Simulation summary

We ran RPBE on O diffusion along the coincidence interface of Rh(111) with N-terminated wurtzite AlN(000-1) (4:3 surface unit cells, twist angle 30°, in-plane strain in AlN of -0.1% and -0.1%) (remark: the same calculation in r2SCAN missed its lab check; an idealized interface; metastable, as the host can rebuild around the defect) and found that its energy penalty for interstitial occupancy by O relative to its most stable state there is 0.85 eV.